| Crystal | Space group | System | Method | Remark | Lowest Γ-point phonon frequency excluding acoustic modes (imaginary reported as negative) [1/cm] |
|---|---|---|---|---|---|
| ordered AlP$_{0.5}$Sb$_{0.5}$ | R3m | - | PBE | - | 74.90 |
| Hg$_{3}$CdSTe$_{3}$ | Pmm2 | +2.25% [100] uniaxial strain | PBE | - | 14.10 |
| MnGeO$_{3}$ (manganese metagermanate) | R3c | - | PET-OMat-S (machine-learned potential) | not the ground state | 153.0 |
| NiPt$_{2}$Co | Cm | - | PET-OMat-S (machine-learned potential) | - | 90.06 |